Calculated properties

Crystal & Space group & Theory & Remark & E$_f$ [eV/atom] \\
\hline
LaRu2Si2N & I4/mmm & DFT (PBEsol) & - & -1.0 \\
orthorhombic Hf2 Mo1 N3 & Immm & SG4 & - & -1.4 \\
rhombohedral K1 La1 S1 Se1 & R3m & RPA@r²SCAN & - & -2.1 \\
orthorhombic In1 Sb1 Te3 & Cmc2$_1$ & DFT-LDA & - & -0.2 \\
orthorhombic Bi1 Mo1 N3 & Cmcm & mBEEF & doubtful: it includes the strain energy of another functional's geometry & 0.2 \\
cubic Co1 Pt1 Si1 & F$\bar{4}$3m & DFT-LDA & - & -0.6 \\
rhombohedral C7 Ge5 Ti2 & R3m & PET-OMat-S+D3(BJ) (machine-learned potential) & - & 0.3 \\
MoRuGe & P-6m2 & DFT (PBEsol) & - & -0.2 \\
rhombohedral Ca1 La1 Se2 & R$\bar{3}$m & DFT (PBEsol) & - & -2.0 \\
cubic Lu4 N1 O3 & Pm$\bar{3}$m & DFT (PBEsol) & - & -2.6 \\
GaGeO3 & P-31m & DFT-LDA & - & -1.9 \\
orthorhombic Pb2 S2 Se2 Ti1 & Fmm2 & rVV10 & doubtful: it includes the strain energy of another functional's geometry & -0.8 \\
monoclinic C3 N6 Sc2 & C2/m & SCAN & doubtful: it includes the strain energy of another functional's geometry & -0.9 \\
rhombohedral Cl6 La1 Rb3 & R$\bar{3}$ & optPBE-vdW & - & -2.4 \\
MgBi2F12 & P-1 & r²SCAN+D3(BJ) & - & -2.4 \\
monoclinic aluminium vanadate & P2/c & DFT-LDA & - & -2.9 \\
rhombohedral ordered TlGaSe$_{1.5}$Te$_{0.5}$ & R3m & DFT-LDA & - & -0.3 \\
orthorhombic Hf2 Mo3 Nb6 Zr1 & Cmmm & MACE-MPA-0 (machine-learned potential) & - & 0.0 \\
tetragonal Na2 O4 Si1 Sr1 & I$\bar{4}$2m & AM05 & doubtful: it includes the strain energy of another functional's geometry & -2.4 \\
tetragonal Ag1 Cd1 Na1 O4 Sn1 & I$\bar{4}$ & DFT (PBEsol) & - & -1.1 \\
orthorhombic Ge4 Si2 Ta3 & C222 & SCAN & doubtful: it includes the strain energy of another functional's geometry & -0.3 \\
B11 TiAu & P4/nmm & DFT (PBEsol) & - & -0.5 \\
tetragonal ordered Sr$_{0.5}$Ca$_{1.5}$Zn & P4mm & PET-OMat-S (machine-learned potential) & - & -0.2 \\
tetragonal Ag2 P2 Sr1 & I4/mmm & SevenNet-0 (machine-learned potential) & - & -0.5 \\
tetragonal F2 Ge1 Sr2 Te2 & P$\bar{4}$m2 & DFT (PBEsol) & - & -2.1 \\
monoclinic Bi1 In1 Sb2 Se2 Te4 & Pm & r²SCAN+D3(BJ) & - & -0.3 \\
rhombohedral C3 Nb5 Ta1 & R3 & HSE06 hybrid DFT & doubtful: it includes the strain energy of another functional's geometry & -0.7 \\
monoclinic Al4 Mo1 Ti3 & C2/m & HSE06 hybrid DFT & - & -0.4 \\
tetragonal Ag2 Cd1 Si1 Te4 & I$\bar{4}$2m & SCAN+rVV10 & - & -0.1 \\
rhombohedral Hf1 O6 Sc2 Sr1 & R$\bar{3}$ & DFT (PBEsol) & - & -3.4 \\
hexagonal Ba1 Ir1 Te1 & P$\bar{6}$m2 & r²SCAN+rVV10 & doubtful: it includes the strain energy of another functional's geometry & -0.8 \\
tetragonal ordered Hf$_{0.5}$Zr$_{0.5}$GeO$_4$ & I$\bar{4}$ & r2SCAN meta-GGA & - & -2.8 \\